Calculated properties

## SiO$_2$/Si$_{0.5}$Ge$_{0.5}$(001) strained to Si, Si dangling bond (backed by two Si and one Ge, a model of the Pb1 centre) near the interface, 1.0 Å into the Si0.5Ge0.5 from interface 1, total charge -1, reaction: Si-H → bare Si + H in a nearby bond
DFT (r2SCAN) results
remark: one path at one site in one model; the bonds that change differ from those named; the same calculation in HSE06 missed its lab check
energy of the transition state relative to the neutral passivated site alone and an electron at the conduction edge of Si0.5Ge0.5: 2.37 eV
energy of the final state relative to the neutral passivated site alone and an electron at the conduction edge of Si0.5Ge0.5: 2.07 eV